Simulation summary

Compound; Symmetry; System; Theory; Remark; Result
hexagonal TaN; P-62m; Si dissolved, chemical-potential range limited by precipitation of the pure elements or by vacancies forming spontaneously, without other compounds as competing phases; optB86b-vdW on r²SCAN geometries; "not checked against measurements; may not be converged with the cell's size; this route is in doubt"; "equilibrium activation energy of diffusion as an interstitial, from its most stable site (Ta-rich) 6.91 eV; equilibrium activation energy of diffusion as an interstitial, from its most stable site (N-rich) 9.59 eV"
orthorhombic Mo2C; Pbcn; Re dissolved, chemical-potential range limited by precipitation of the pure elements or by vacancies forming spontaneously, without other compounds as competing phases; PBEsol on r²SCAN geometries; not checked against measurements; "equilibrium activation energy of diffusion as an interstitial, from its most stable site (Mo-rich) 6.32 eV; equilibrium activation energy of diffusion as an interstitial, from its most stable site (C-rich) 6.62 eV"